{"compound": "rhombohedral Co15Mn2Sm2 (10-11)", "space_group": "R-3m", "method": "r2SCAN", "WF [eV]": 3.7}
{"compound": "cubic BiNb6Sb (100)", "space_group": "F4_132", "method": "r2SCAN", "WF [eV]": 3.8}
{"compound": "NbFeCoGa", "space_group": "F-43m", "system": "(110) surface", "method": "r2SCAN", "WF [eV]": 4.5}
{"compound": "4H-Ge", "space_group": "P63/mmc", "system": "(10-10) surface", "method": "r2SCAN", "WF [eV]": 4.7, "expt.": "Ge (diamond, Fd-3m): work function = 4.8 eV"}
{"compound": "monoclinic cobalt monosilicide (001)", "space_group": "P2_1/c", "system": "spin-restricted", "method": "r2SCAN", "WF [eV]": 4.6, "expt.": "CoSi (P213): work function = 4.87 eV (polycrystal)"}
{"compound": "LuTaRu4Sn2", "space_group": "R-3m", "system": "(01-15) surface", "method": "r2SCAN", "WF [eV]": 3.9}
{"compound": "trigonal ZnNiP2 (01-12)", "space_group": "P-3m1", "system": "spin-restricted", "method": "r2SCAN", "WF [eV]": 4.8}
{"compound": "rhombohedral LiGeTe2 (21-34)", "space_group": "R-3m", "method": "r²SCAN+rVV10", "WF [eV]": 5.0}
{"compound": "tetragonal BeV5Nb2SiB4 (112)", "space_group": "P4/mcc", "method": "r2SCAN", "WF [eV]": 3.8}
{"compound": "tetragonal AlKSi (001)", "space_group": "P4/nmm", "method": "r2SCAN", "WF [eV]": 1.5}
{"compound": "L12 triiron aluminide (221)", "method": "r2SCAN", "WF [eV]": 4.3}
{"compound": "cubic ZnNiMn2 (111)", "space_group": "Fm-3m", "method": "r2SCAN", "WF [eV]": 3.9}
{"compound": "orthorhombic MnNbAs (112)", "space_group": "Pnma", "method": "r2SCAN", "WF [eV]": 4.2}
{"compound": "L21 GaTiFe2 (311)", "method": "r2SCAN", "WF [eV]": 3.8}
{"compound": "TiMoN2", "space_group": "P63/mmc", "system": "(10-12) surface", "method": "r2SCAN", "WF [eV]": 4.2}
{"compound": "YPtSn", "space_group": "Pnma", "system": "(010) surface", "method": "r2SCAN", "WF [eV]": 4.0}
{"compound": "monoclinic Pd8CoCa6Si3 (110)", "space_group": "C2/m", "system": "spin-restricted", "method": "PBEsol", "WF [eV]": 3.4}
{"compound": "hexagonal BeSrSi (11-24)", "space_group": "P6_3/mmc", "method": "r2SCAN", "WF [eV]": 3.3}
{"compound": "cubic ZnHf (211)", "space_group": "Pm-3m", "method": "r2SCAN", "WF [eV]": 3.9}
{"compound": "rhombohedral Mn7Nb4Zr2 (10-11)", "space_group": "R-3m", "system": "spin-restricted", "method": "PBEsol", "WF [eV]": 3.8}
{"compound": "rhombohedral FeMn (01-12)", "space_group": "R-3m", "method": "r2SCAN", "WF [eV]": 4.5}
{"compound": "monoclinic Tc2SBr2Cl4 (20-1)", "space_group": "C2/m", "method": "r²SCAN+rVV10", "WF [eV]": 6.5}
{"compound": "tetragonal AuPd (112)", "space_group": "I4_1/amd", "method": "r2SCAN", "WF [eV]": 5.3}
{"compound": "Hf2TaFe8Al", "space_group": "P-4m2", "system": "(001) surface", "method": "r2SCAN", "WF [eV]": 4.3}